We ran DFT (r2SCAN) on KHCO2 (potassium methanoate) (Cmcm, No. 63) and found that its density is 2.04 g/cm³, its energy above competing phases is 96 meV/atom and its cohesive energy is 4.67 eV/atom.
We ran DFT (r2SCAN) on In2Ta3S6 (Amm2) and found that its density is 6.84 g/cm³, its energy above competing phases is 9 meV/atom, its cohesive energy is 5.28 eV/atom and its states at Fermi level is 0.24 per eV per atom.
In experiments on LiTaO3 (R3c), the density is 7.45 g/cm³ (3m, single crystal). When LiNbO3-type lithium metatantalate is calculated with DFT (r2SCAN), the density is 7.45 g/cm³ and the cohesive energy is 6.56 eV/atom.
We ran DFT (r2SCAN) on KNi2Se3 (R-3m, No. 166) and found that its density is 4.74 g/cm³, its energy above competing phases is 4 meV/atom and its cohesive energy is 3.59 eV/atom.
We ran DFT (r2SCAN) on LaAu2Cd2 (I4/mmm, No. 139) and found that its density is 10.72 g/cm³, its energy above competing phases is -8 meV/atom, its cohesive energy is 3.19 eV/atom and its states at Fermi level is 0.51 per eV per atom.
We ran DFT (r2SCAN) on UCoC2 (Amm2, No. 38) and found that its density is 10.96 g/cm³, its energy above competing phases is 25 meV/atom, its cohesive energy is 6.52 eV/atom and its states at Fermi level is 0.45 per eV per atom.
We ran DFT (r2SCAN) on Ac3GaN (Pnma, No. 62) and found that its density is 8.63 g/cm³, its cohesive energy is 4.42 eV/atom and its states at Fermi level is 0.728 per eV per atom.
We ran DFT (r2SCAN) on BaAcTl2 (Amm2, No. 38) and found that its density is 8.25 g/cm³, its energy above competing phases is 45 meV/atom, its cohesive energy is 2.91 eV/atom and its states at Fermi level is 0.75 per eV per atom.
Experiment gives Cr2S3 (phase not stated) a density of 3.77 g/cm³ (292 K) and a cohesive energy of 4.05 eV per atom (heats of formation). When Cr2S3 (C2/m) is calculated with DFT (r2SCAN), the density is 3.77 g/cm³ and the cohesive energy is 4.17 eV/atom.
We ran DFT (r2SCAN) on SrHgSn2O6 (Pmn21) and found that its density is 8.00 g/cm³, its energy above competing phases is 50 meV/atom and its cohesive energy is 4.41 eV/atom.
When CaRhBN (P4/nmm, No. 129) is calculated with DFT (r2SCAN), the density is 5.37 g/cm³, the energy above competing phases is 14 meV/atom, the cohesive energy is 5.63 eV/atom and the states at Fermi level is 0.24 per eV per atom.
When ZrCu2Be (Fm-3m, No. 225) is calculated with DFT (PBE), the density is 6.77 g/cm³, the energy above competing phases is 124 meV/atom, the cohesive energy is 4.34 eV/atom and the states at Fermi level is 0.33 per eV per atom.
We ran DFT (r2SCAN) on rhombohedral boron monosulfide and found that its density is 2.46 g/cm³, its energy above competing phases is 6 meV/atom and its cohesive energy is 5.05 eV/atom.
When Li6HgBi (P4/mmm, No. 123) is calculated with r2SCAN+rVV10, the density is 5.28 g/cm³, the energy above competing phases is 29 meV/atom, the cohesive energy is 2.04 eV/atom and the states at Fermi level is 0.29 per eV per atom.
We ran r2SCAN+rVV10 on LaRhH5 (Immm) and found that its density is 6.12 g/cm³, its energy above competing phases is 1 meV/atom, its cohesive energy is 3.68 eV/atom and its states at Fermi level is 0.07 per eV per atom.
When LaPdH3 (Pm-3m) is calculated with DFT (r2SCAN), the density is 7.28 g/cm³, the energy above competing phases is 66 meV/atom, the cohesive energy is 3.57 eV/atom and the states at Fermi level is 0.28 per eV per atom.
We ran r2SCAN+rVV10 on BrCl (Cmcm) (no spin) and found that its density is 3.41 g/cm³ and its cohesive energy is 1.53 eV/atom.
When NdRu2Ir2B4 (I41cd, No. 110) is calculated with r2SCAN+rVV10, the density is 12.00 g/cm³, the energy above competing phases is 63 meV/atom and the states at Fermi level is 0.42 per eV per atom.
We ran optB86b-vdW on NbWHSe4 (P-6m2) and found that its density is 7.51 g/cm³ and its energy above competing phases is 14 meV/atom.
We ran DFT (r2SCAN) on Th2CoIrSi2 (Cm, No. 8) and found that its density is 10.60 g/cm³, its energy above competing phases is 47 meV/atom, its cohesive energy is 6.36 eV/atom and its states at Fermi level is 0.69 per eV per atom.
When Zr2AuIn (I4/mmm, No. 139) is calculated with DFT (PBEsol), the density is 10.29 g/cm³ and the states at Fermi level is 0.96 per eV per atom.
Experimentally, NaSb (P21/c) has a density of 4.03 g/cm³ (monoclinic, calculated from crystal structure). When NaSb (P21/c, No. 14) is calculated with DFT (r2SCAN), the density is 4.03 g/cm³, the energy above competing phases is -32 meV/atom and the cohesive energy is 2.27 eV/atom.
We ran DFT (r2SCAN) on FrHg2 (Imma, No. 74) and found that its density is 8.56 g/cm³, its energy above competing phases is -25 meV/atom and its states at Fermi level is 0.59 per eV per atom.
We ran DFT (r2SCAN) on Bi4Si9O24 (P-6, No. 174) and found that its density is 4.80 g/cm³, its energy above competing phases is 19 meV/atom and its cohesive energy is 5.79 eV/atom.